Calculated properties

formula; symmetry; system; method; remark; result
B-Nb2O5; C2/c; Ru on Nb's site; DD-RSH-CAM; -; "distance between Ru and its nearest neighbor O in the +3 charge state 1.66 Å; distance of the Ru atom from the lattice site, charge +3 0.23 Å; distance between Ru and its nearest neighbor O in the +2 charge state 1.80 Å; distance of the Ru atom from the lattice site, charge +2 0.30 Å; distance between Ru and its nearest neighbor O in the +1 charge state 1.85 Å; distance of the Ru atom from the lattice site, charge +1 0.21 Å"
gas-phase dissociation Sn(NMe2)2⁻ → Sn(NMe2)⁻ + NMe2; -; -; ωB97M-V//ωB97X-D3(BJ); not checked against measurements; fragmentation energy at 0 K 2.35 eV
[RuO4(OH)]⁻(aq); -; distorted trigonal bipyramidal, singlet; B3LYP-D4/C-PCM with no outer waters; -; "O–H distance for the bond involving the most positive hydrogen atom 0.969 Å; ZPE correction 64.3 kJ/mol; CN of Ru 5"
a-InGaZnO4 (cooling rate 270 K/ps); -; "O atom (bonded to 2 In and 1 Ga; to 2 In, 1 Ga and 1 Zn without the defect; 3.62 Å from the defect) at interstitial H (charge -1; as a hydroxyl; nearest metals Zn at 2.5 Å, Ga at 2.8 Å, In at 2.9 Å, Zn at 3.0 Å and Ga at 3.1 Å)"; LAK on r2SCAN geometries; "such values missed their lab check; a learned potential made the glass; metals trap two of the electrons, and in HSE06 such forms are almost never as stable as charge +1; includes a lasting rearrangement of the glass"; C_Q(¹⁷O) -1.74 MHz
cubic Rh (metallic rhodium); Fm-3m; vacancy-mediated vanadium diffusion on the Rh sublattice, path: the lowest for long-range travel; DFT-r2SCAN; -; migration energy 1.59 eV
gaseous GeMe3(O2CH); -; name: (formato)trimethylgermane; PBE0-D3(BJ)//ωB97X-D3(BJ); "not checked against measurements; the ion is at best metastable"; "adiabatic EA with the anion optimized to a complex of weakly interacting fragments -0.52 eV; vertical detachment energy of the anion (weakly bound fragments) 3.02 eV"
SiH2Cl* on Si/Ti-terminated Ti5Si3(0001); -; -; RPBE//rev-vdW-DF2; "the same calculation in rev-vdW-DF2 missed its lab check; the program warned about an electronic state"; reaction energy to form it from the gases SiH4, HCl and H2 -2.21 eV
bond cleavage in MoO(OH)Br2* yielding MoO2Br2* and H* on the Mo/N-terminated (001) facet of β-phase Mo2N; -; -; r2SCAN+rVV10//rev-vdW-DF2; the same calculation in rev-vdW-DF2 missed its lab check; forward barrier Ea,fwd, referenced to the adsorbed reactant 0.94 eV
non-crystalline In–Ga–Zn oxide with [In]:[Ga]:[Zn] = 2:1:2; -; "O atom (bonded to 3 In and 1 Zn; 3.03 Å from the defect) at an O vacancy (charge 0; the missing O was bonded to 2 Ga and 1 Zn; nearest metals Ga at 1.4 Å, Ga at 1.7 Å, Zn at 2.0 Å, Zn at 3.0 Å and In at 3.2 Å)"; DFT-r2SCAN; "not checked against measurements; a learned potential made the glass; with the core hole its sign may differ"; "ΔEB(O 1s, initial state) with respect to the pristine-film O average 0.06 eV; initial-state O 1s core-level binding energy shift relative to the same atom in the defect-free structure -0.08 eV"
tetragonal (P42/nmc) ZrO2 with Y on 6.25% of the cation sites and F on 3.12% of the anion sites; -; stress-free, one quasi-random Zr30Y2O62F2 cell; r2SCAN+rVV10; -; "calculated density 6.028 g/cm³; effective frequency of the polar lattice vibrations 205 cm-1"
gas-phase reaction P(OMe)3 → P(OMe)2 + OMe; -; -; a collision-limit estimate on ωB97M(2)//PBE0-D3(BJ); not checked against measurements; "maximum possible log10 k∞ at 200 °C, k∞ in s⁻¹ -23.8; maximum possible log10 k∞ at 300 °C, k∞ in s⁻¹ -16.3; maximum possible log10 k∞ at 400 °C, k∞ in s⁻¹ -11.0"
AlMe2Cl adsorbed on β-Si3N4(0001) with 6.0 NH2 and 6.0 NH per nm²; -; coverage 0.67 per nm², intact; RPA@PBEsol//r2SCAN+rVV10; "not checked against measurements; counts from the monomer, though the vapour can be largely dimers"; binding energy to the surface (negative if bound) -1.57 eV
c-boron monoarsenide; -; H interstitial defect adjacent to an As-site vacancy (H_i–V_As), most stable geometry for each charge state; DFT-r2SCAN; not checked against measurements; "lowest principal value of the force dipole tensor at defect charge q = +1, Fermi level at the top of the valence band (positive when it dilates the crystal) 1.6 eV; second-largest principal value of the elastic dipole tensor Pij at q = +1 with the Fermi level at the valence band edge (positive sign for expansion) 1.6 eV; elastic dipole tensor, max. principal value (q = +1, EF at VBM, > 0 for expansion) 4.9 eV"
regular indium-oxygen bond near the interface of amorphous Al2O3 on amorphous InGaZnO4; -; 2.0 Å into the amorphous InGaZnO4 from interface 1, total charge 0, reaction: among the atoms of In-O + HF, a step that breaks In-O, In-O, In-O, In-O, Zn-O, O-Al and O-H and forms In-O, In-O, In-F, In-O, O-Al, O-Al and O-H; DFT-HSE06; "one path at one site in one model; a more direct path may be much lower; may include a change elsewhere in the stack; not checked against measurements"; "Ea (forward) 0.82 eV; back-reaction barrier, Eb,rev 1.41 eV"
Al,Ce-codoped polar orthorhombic (Pca2_1) ZrO2 with Al on 6.25% and Ce on 3.12% of the cation sites and compensating vacancies on 1.56% of the O sites; -; zero stress, single Zr29Al2CeO63 SQS, homogeneous polarization switching via Pbcm, O ions crossing the cation planes; HSE06 on r2SCAN+rVV10 geometries; not checked against measurements; energy barrier for polarization reversal 167.7 meV per formula unit
bare W(110) surface; -; "reaction Ru(EtCp)2 → C14H17Ru* + H* (by C-H scission; Ru(EtCp)2 = bis(ethylcyclopentadienyl)ruthenium) at a full inhibitor layer of aniline (bound by aniline → C6H6N* + ½ H2; 2.0 per nm²), less one molecule per cell,, at a gas pressure of 10 Pa, in a 1.48 nm² simulation cell"; transition-state theory on r2SCAN+rVV10; "not checked against measurements; with estimated vibrations"; "activation energy of the reaction from the adsorbed state, from the local Arrhenius slope at 250 °C 0.40 eV; base-10 logarithm of the Arrhenius A factor for reaction from the adsorbed precursor state in s⁻¹ at 250 °C 13.1; log10 k_fwd (k_fwd in s⁻¹, adsorbed reactant) at 250 °C 9.2; log10 of the reverse rate constant in s⁻¹ at 250 °C 3.9; decadic logarithm of the reaction probability per incident molecule at 250 °C 0.0"